According to PBE+U, Gd3Ni2Au (Pnma) has a largest spin moment on one atom of 6.990 μB.

At the r²SCAN level, Mn3Cr5Fe3Si5 (R3m) (ε_biax = -3% in the (0001) plane) (remark: doubtful) shows a lattice constant a of 7.868 Å, a lattice constant c of 10.14 Å, a density of 6.717 g/cm³, a mean distance to the nearest neighbour of 2.384 Å, a shortest distance from Si to its first shell of neighbours of 2.325 Å and a longest distance from Si to its first shell of neighbours of 2.934 Å.